Calculated properties

Crystal  Space group  Method  Remark  Highest Γ-point phonon frequency [cm⁻¹]
β-Sn3N4  P63/m  GGA-PBEsol  without LO-TO splitting  764